Calculated properties

HSE12 run on SrSe2 (C2/c, #15) finished: theoretical energy gap = 1.76 eV
DFT (r2SCAN) run on Na3Li2I5 (Imm2, #44) (remark: doubtful) finished: directionally averaged hole effective mass (harmonic mean) = 1.029 m0
MACE-MPA-0 (machine-learned potential) run on Ti6WO12 (R-3, #148) finished: average volume per atom = 10.7 A^3/atom
PET-OMat-S (machine-learned potential) run on Pd4InGa3Sn4 (P-43m, #215) finished: shear modulus (VRH average) = 12.22 GPa, modulus of elasticity (Hill average) = 34.74 GPa, highest Γ-point phonon frequency of the simulation cell = 175.9 cm^-1, mixing enthalpy with respect to F-43m PdInSn and F-43m PdGaSn = 4.070 meV/atom, Poisson's ratio from the Hill-averaged bulk and shear moduli = 0.422, longitudinal wave velocity of the polycrystalline aggregate = 3.373 km s⁻¹
vdW-DF2 run on Cd3ZnSe2Te2 (P3m1, #156) finished: single-crystal elastic constant C44 = 10.83 GPa, Poisson's ratio from the Hill-averaged bulk and shear moduli = 0.335, longitudinal wave velocity of the polycrystalline aggregate = 3.205 km s⁻¹, shear sound speed (polycrystalline) = 1.598 km s⁻¹, θ_D from the mean sound velocity = 164.6 K
DFT (PBEsol) run on Sc4Nb3VSi4 (I-42m, #121) finished: heat of formation = -0.67 eV per atom
TPSS run on Zr2CAs (R3m, #160) finished: average volume per atom = 16.5 A^3/atom
DFT (r2SCAN) run on Pd5In (P-62m, #189) finished: electrical resistivity at 300 K = 9.1 uOhm cm
r²SCAN+D3(BJ)-ATM run on Mg3Ga2O6 (R3m, #160) (remark: doubtful: it includes the strain energy of another functional's geometry) finished: heat of formation = -2.51 eV per atom
HSE03+SOC run on body-centered cubic niobium finished: theoretical energy gap = 0.00 eV [measured: band gap = 0 eV (a metal, no gap)]
SCAN+rVV10 run on YNi2In4 (I4/mmm, #139) finished: heat of formation = -0.13 eV per atom
SevenNet-l3i5 (machine-learned potential) run on BaCdPt2In (F222, #22) finished: heat of formation = -0.63 eV per atom